First-principles data

Compound, Symmetry, System, Functional, Remark, Result
"model SiOCH: methylated a-SiO2, 2.8 Si-CH3 nm⁻², 1.4 OH nm⁻²", -, "bis(ethylcyclopentadienyl)ruthenium adsorbed on a full inhibitor layer of benzoic acid (bound by PhCOOH + OH* → C7H5O2* + H2O; 0.7 per nm²), A = 1.45 nm², P = 10 Pa", transition-state theory on HSE06-D3(BJ)//r²SCAN+rVV10, not checked against measurements; one patch of a glass that a learned potential made; the slab may have a lower form; with estimated vibrations, "log10 θ_mol,eq (fractional, non-reactive) at 250 °C -6.3"
gaseous SiHBrI2, -, name: bromodiiodosilane, ωB97M-V without VV10//ωB97X-D3(BJ), -, magnitude of the dipole moment 0.52 D
Si (silicon), -, "zinc substitutional next to a gallium substitutional, charge 0, spin 1/2, about Cs symmetry, nucleus: Si with 4 Si at 2.35 to 2.36 Å, 3.8 Å from the atom with the most spin, mean of 2 alike", r²SCAN on HSE06 geometries, probably depends on the cell's size, local spin population from Voronoi analysis 0.023 electrons
gas-phase reaction SiMe3(dmp) → SiMe3 + dmp, -, dmp: 3-dimethylaminopropyl, PBE0-D3(BJ), -, Si-C bond distance to the departing ligand in the reactant complex 1.878 Å; Si-N bond distance to the departing ligand in the reactant complex 4.739 Å; total Wiberg-Mayer bond order to the leaving ligand 0.88; relaxed bond stiffness (inverse compliance) of the bond being cleaved 278 N/m; atoms-in-molecules (AIM) charge on the leaving ligand in the reactant -0.70 e; electronic dissociation energy to frozen fragments 409 kJ/mol
Rh(111) with 9.1 F/nm² on the terrace, -, "etch step *RhF + *F → RhF2(g) (the Rh is an adatom, and takes F from the terrace), surface area of 0.99 nm² per cell", r²SCAN+rVV10, not checked against measurements; another form of the site takes a further ligand with no barrier; its electronic state is in doubt; r2SCAN+rVV10's magnetism here may be an artefact, reaction energy to the most stable adsorbed product state found -1.31 eV
"H-terminated Si0.75Ge0.25(001)-(2×1), pseudomorphically strained to Si (−1.0%)", -, "reaction H* + H* → H2(g) (recombinative desorption) at the two atoms of one dimer (Ge-H and Ge-H), A = 2.36 nm² per surface cell", ωB97M-V//r²SCAN+rVV10 with a CCSD(T) cluster correction, r2SCAN+rVV10 missed its lab check on barriers; one random arrangement of the alloy, reaction barrier 2.52 eV; barrier for the back reaction of the adsorbed products 1.01 eV
LaIrGe, No. 109, geometry optimized at the r²SCAN level, r²SCAN + Boltzmann transport with a constant mean free path, "this method missed its lab check; the bands' parts of the mean Hall coefficient nearly cancel, so unequal scattering could change even its sign", "initial slope dρ_H/dB of the ordinary Hall resistivity for B ∥ a at 295 K (negative if electron-like) 4.24 ×10⁻¹⁰ m³/C; low-field ordinary Hall coefficient RH at 295 K for B ∥ c -2.57 ×10⁻¹⁰ m³/C; ordinary Hall effect (OHE) coefficient averaged over orientations at 295 K (weak field, negative for electrons) 1.97 ×10⁻¹⁰ m³/C"
gas-phase ion-pair formation e⁻ + Mo(EtCp)2H2 → Mo(EtCp)2H⁺ + H⁻ + e⁻, -, -, PBE0-D3(BJ)//ωB97X-D3(BJ), not checked against measurements; a ground state's spin is unsure, 0 K thermochemical threshold energy 7.87 eV
amorphous Al2O3 with 7.2 OH per nm², -, "full inhibitor layer of butanal (bound by butanal → C4H8O*), 1.11 nm² cell, 4.5 molecules per nm²", HSE06-D3(BJ)//r²SCAN+rVV10, r2SCAN+rVV10 missed its lab check on layers' densities and losses; one patch of a glass that a learned potential made; the slab has a lower form; this layer may not form, mean ΔEr per molecule -0.82 eV; reaction energy of putting back the most weakly held molecule -1.16 eV
silicon–hydrogen bond hydrolysis by liquid water for silicon modeled as a Si(SiH3)3-H cluster, -, "+3 explicit H2O, pure H2O, direct, no adduct, not the lowest path found", r²SCAN-D4/SMD//B3LYP-D4, this method missed its lab check, "free energy of activation ΔG_act (25 °C, max. rise from reactants or any prior minimum) 132.9 kJ/mol"
"H transfer from adsorbed cyclo[CH2CH2CH2CH2CH] to the Si-terminated RhSi(011) surface (MnP type, indexed with b < a < c) to form adsorbed cyclo[CH2CH2CH2CHCH]", -, -, optB88-vdW//rev-vdW-DF2, not checked against measurements, reaction energy for separately adsorbed reactants and products 0.47 eV
gaseous ZnEt(iBu), -, name: ethyl(isobutyl)zinc, B2GP-PLYP-D3(BJ)//ωB97X-D3(BJ), -, IP_vert 8.48 eV
Ta, Im-3m, Cu on Ta's site, DFT (PBEsol), this method missed its lab check, "relaxation volume -5.3 Å3; rate of change of formation energy with (110) in-plane biaxial tensile strain 65 meV/%; dE_f/dε (uniaxial stress ∥ [100], tensile ε > 0) 18 meV/%"
FeB-type hafnium monosilicide, No. 62, -, rev-vdW-DF2, not checked against measurements, free energy of formation at 200 °C from harmonic phonons -0.776 eV/atom; free energy of formation at 300 °C from harmonic phonons -0.772 eV/atom; free energy of formation at 400 °C from harmonic phonons -0.768 eV/atom
one gallium atom on free-standing graphene with a six-atom hole (one ring) whose 6 rim atoms are replaced by oxygen, -, -, r²SCAN+rVV10, "not checked against measurements; the atom falls into the opening, which then holds it", barrier to cross the sheet from its landing position 0.00 eV
gaseous HfCl3(NEtMe), -, name: trichloro(ethylmethylamido)hafnium, ωB97M-V//ωB97X-D3(BJ), -, weight of Hf-centered 5d orbitals in the relaxed anion's excess-electron orbital 64 %; weight of Hf-centered 6s orbitals in the relaxed anion's excess-electron orbital 18 %; weight of Cl-centered 3p orbitals in the relaxed anion's excess-electron orbital 8 %; proportion of the added electron's orbital lying outside the occupied shells of the free atoms at the optimized anion geometry 8 %; excess-electron orbital RMS radius (optimised anion) 1.8 Å